{"compound": "Sc2Zr2O7", "space_group": "C2/m", "system": "(010) surface, 13.3 Å film", "method": "HSE12", "ionisation energy [eV]": 8.11}